r2SCAN+rVV10 run on Li2HgBi (I4/mmm), (213) surface finished: WF = 4.06 eV